Computed values

According to Boltzmann equation in r2SCAN, CaCd4O5 (I4/m) has a share of the lattice thermal conductivity that is tunnelling between modes at 300 K by the Boltzmann equation in r2SCAN of 6.01 %, a ratio of the best direction's lattice thermal conductivity to the worst's at 300 K by the Boltzmann equation in r2SCAN of 1.05, a lattice thermal conductivity in its worst direction at 300 K by the Boltzmann equation in r2SCAN of 7.23 W/(m K), a mean width of the phonons, as a share of their frequency, in r2SCAN at 300 K of 4.6 % and a mean lattice thermal conductivity at 300 K by the Boltzmann equation in r2SCAN of 7.49 W/(m K).

According to an optimally tuned hybrid with spin-orbit coupling, weberite-type Y3TaO7 (C2221) has a calculated band gap of 5.95 eV.

At the HSEsol level, monoclinic Ba2HgO2I2 (C2/m) (remark: without LO-TO splitting) shows a highest zone-center phonon frequency of 582 cm⁻¹.

According to DD-r2SCANH with spin-orbit coupling, AgMgGaTe3 (I-42d) has an excess of the least direct gap over the band gap by DD-r2SCANH of 0.00 eV.

According to r2SCANh, cubic iron orthogermanate (Fd-3m) (remark: the magnetic order is undecided) has a net magnetic moment of 0.00 μB per atom.

At the DFT-r2SCAN level, rhombohedral RbCd4As3 (R-3m) shows a density of 5.77 g/cm³, an energy above competing phases of -12 meV/atom, a cohesive energy of 2.06 eV/atom and a states at Fermi level of 0.01 per eV per atom.

At the G₀W₀@r2SCAN level, Mg3NiO4 (Pm-3m) (gap: G0W0, wavelength: 248, thickness: 500) (remark: by VASP) shows a calculated band gap by G0W0 to which the spectrum is moved of 4.50 eV.

At the r2SCAN+U level, tetragonal Mn3Ta2O8 (I41/a) shows a density of 6.96 g/cm³ and an energy above competing phases of 24 meV/atom.

At the strained cells' levels (r2SCAN, without spin-orbit coupling) level, Cu2S (P43212) shows an electrons' deformation potential of 5.8 eV.

According to r2SCAN with the gap of HSE06, with independent particles, hexagonal Ba3CaTiWO9 (P63mc) has a highest principal long-wave refractive index of 2.03 and an energy of the single oscillator that stands for its dispersion of 8.9 eV.

At the AMSET without the carriers' screening of phonons (r2SCAN's bands fitted to HSE06's, with spin-orbit coupling) level, trigonal ordered Mg0.5Zn0.5O (P3m1) shows a share of polar phonons in the pure crystal's scattering of electrons at 900 K of 89 %, a ratio of the best axis's peak power factor with electrons at 900 K by AMSET to the worst axis's at that doping of 1.0, a peak power factor with electrons at 900 K by AMSET along the best axis of 2.8 μW/(cm K²), a conductivity with 10¹⁹ electrons per cm³ at 900 K by AMSET of 24 S/cm and a mobility with 10¹⁹ electrons per cm³ at 900 K by AMSET of 15 cm²/(V s).

According to r2SCAN, with independent particles, RhGa2 (Fm-3m) has a film's extinction coefficient k at 193 nm of 1.63 and a film's refractive index n at 193 nm of 1.77.